Computed values

Within PBE0-D3(BJ), the gas-phase reaction BCl2(OEt) → BCl(OEt) + Cl is found to have a B-Cl bond length to the leaving ligand in the reactant of 1.765 Å, a total Wiberg-Mayer bond order to the dissociating ligand of 1.12, a relaxed force constant of the dissociating bond of 322 N/m, a net charge on the dissociating ligand in the undissociated reactant from Bader analysis of -0.71 e and a bond snapping energy (electronic, unrelaxed fragments) of 505 kJ mol⁻¹.
the gas-phase reaction BCl2(NMe2) → BCl(NMe2) + Cl was studied in PBE0-D3(BJ), where its B-Cl bond length to the leaving ligand in the reactant equals 1.769 Å, its total Wiberg-Mayer bond order to the dissociating ligand equals 1.11, its relaxed force constant of the dissociating bond equals 323 N/m, its net charge on the dissociating ligand in the undissociated reactant from Bader analysis equals -0.72 e and its bond snapping energy (electronic, unrelaxed fragments) equals 505 kJ mol⁻¹.
Within PBE0-D3(BJ), the gas-phase reaction B(SiH3)Cl2 → B(SiH3)Cl + Cl is found to have a B-Cl bond length to the leaving ligand in the reactant of 1.744 Å, a total Wiberg-Mayer bond order to the dissociating ligand of 1.26, a relaxed force constant of the dissociating bond of 341 N/m, a net charge on the dissociating ligand in the undissociated reactant from Bader analysis of -0.70 e and a bond snapping energy (electronic, unrelaxed fragments) of 500 kJ mol⁻¹.
Within PBE0-D3(BJ), the gas-phase reaction BCl → B + Cl is found to have a B-Cl bond length to the leaving ligand in the reactant of 1.717 Å, a total Wiberg-Mayer bond order to the dissociating ligand of 1.60, a relaxed force constant of the dissociating bond of 348 N/m, a net charge on the dissociating ligand in the undissociated reactant from Bader analysis of -0.76 e and a bond snapping energy (electronic, unrelaxed fragments) of 515 kJ mol⁻¹.